| Compound | Symmetry | System | Theory | Remark | a_iso(²⁷Al) [MHz] | ²⁷Al anisotropic hyperfine constant b (A∥ = a + 2b) [MHz] |
|---|---|---|---|---|---|---|
| wurtzite AlN | P6_3mc, No. 186 | C_N-Ca_Al complex, charge +1, spin 1/2, about Cs symmetry, nucleus: Al with 3 N at 1.87 Å and 1 C at 1.97 Å, 3.3 Å from the atom with the most spin | PBEsol on HSE06 geometries | this charge is never the stable one; the isotropic part lacks core polarization | 0.64 | -0.08 |